Computed values

OH-terminated amorphous SiO₂ (4.1 OH nm⁻²), band of the bend of OH bonded to Si (the highest in wavenumber of 3 such; one mode per cell) at the reacting site before the step O-H* + SiMe2(NMe2)2 → O-SiMe(NMe2)2* + CH4, simulation cell of 1.5 nm² by GGA-PBEsol (remark: not checked against measurements; one small patch, and a learned potential made the glass; rough, from few k-points) → integrated IR absorption intensity per cell, summed over both in-plane polarisations 200 km/mol